ωB97M-V/SMD//B3LYP-D4 with no outer waters and a literature proton hydration energy predicts that the aqueous equilibrium [NbOF(OH)2(H2O)2] ⇌ [NbOF(OH)3(H2O)]⁻ + H⁺ (remark: this method missed its lab check; the method's mean absolute error on like measurements is 4.1 log units) has a pK_a at 25 °C of 4.4 and a ΔG° of reaction at 25 °C of 25.3 kJ/mol.